DFT results

With r2SCAN on r2SCAN+rVV10 geometries, we obtain for a surface Zn atom (bonded to 3 O, and to Cl of the adsorbate; 1.3 Å below the adsorbate-free surface's top heavy atom; one of 2 alike) beside the adsorbed product of the step O-H* + HfCl4 → O-HfCl3* + HCl on hydroxylated (0001) slab of wurtzite ZnO (bridging OH: 5.6 nm⁻²) (adsorption density 0.92 nm⁻²) (remark: the slab has an unscreened polarization field; the product may have lower forms) a ground-state q_Bader(Zn) of 1.25 e, a q_Bader(Zn) with the core hole (hole charge included) of 1.83 e and a CLS_max − CLS_min for Zn 2p3/2 over like atoms (initial state) of 0.15 eV. Calculations on a Zn-on-In antisite defect in InGaZnO4 in P2/m, No. 10 (Ga and Zn ordered in rows, charge -1, on the In site with 6 O at 2.15 to 2.21 Å, atom: Zn with 6 O at 2.09 to 2.22 Å, part of the defect) with DFT-r2SCAN yield a Zn Bader charge q (ground state) of 1.36 e and a defect-induced change in the Bader charge on zinc of 0.03 e.